Simulation summary

HSE06@PBE predicts that A-type lanthanum sesquioxide (+2% uniaxial deformation along [0001]) has a calculated smallest direct gap of 5.912 eV. Experimentally, La2O3 (C-form, Ia-3) has an optical gap of 5.6 eV (film, onset of strong absorption, UV absorption edge).
r2SCAN meta-GGA predicts that CaFe2O4-type CaCo$_{2}$O$_{4}$ (-1% uniaxial deformation along [100]) (remark: doubtful) has a hole mass (harmonic mean over directions) of 6.524 m_e.
DFT (PBE) predicts that a sheet of Zr2WTiSe8 (remark: doubtful) has a density of states within about 0.2 eV of the Fermi level of 0.484 states/eV per atom.
DFT (PBEsol) gives 4H-zinc monosulfide (biaxially strained by -0.8% in the (10$\bar{1}$0) plane) a lattice constant c of 12.29 Å, a density of 4.255 g/cm³, a mean distance to the nearest neighbour of 2.309 Å, a shortest distance from Zn to its first shell of neighbours of 2.307 Å, a longest distance from Zn to its first shell of neighbours of 2.315 Å and a strain normal to the (10-10) plane of 0.692 %. As measured, unstrained ZnS (4H, P63mc) has a = 3.82, c = 12.48 Å. As measured, unstrained ZnS (wurtzite, P63mc) has a density of 4.075 g/cm³.
PBE+D3 predicts that diantimony trisulfide (Sb$_{2}$S$_{3}$) [R$\bar{3}$m] (-1.5% (0001) biaxial strain, out-of-plane dimension fixed) (remark: doubtful: it includes the strain energy of another functional's geometry) has an energy relative to the unstrained cell of 12.11 meV/atom.
GFN1-xTB (tight binding) gives SnBi$_{4}$Te$_{7}$ [P$\bar{3}$m1] (biaxially strained by +1.2% in the (0001) plane) a volume of 29.6 Å³/atom.
DFT (PBE) gives W$_{2}$MoGeSi$_{5}$ [Cm] (-2% uniaxial deformation along [010]) a volume of 13.7 Å³/atom.
DFT (PBE) gives Co6PdNi [Pm] (-4.5% biaxial strain in the (001) plane) a magnetic moment of 1.32 μB/atom.
DFT (PBE) predicts that Co2Si-type dinickel germanide (biaxially strained by -3% in the (100) plane) has a volume of 11.9 Å³/atom.
DFT (PBE) predicts that hcp Pd [P63/mmc] has a lowest optical phonon at the zone centre (negative if imaginary) of 75.54 cm⁻¹.
rev-vdW-DF2 predicts that LiAlTe2 [R3m] (remark: without LO-TO splitting) has a highest zone-center phonon of 404 cm-1.
DFT (PBEsol) gives Cs4As3Cl3 [Cm] (+2% biaxial strain in the (001) plane) a calculated smallest direct gap of 0.450 eV.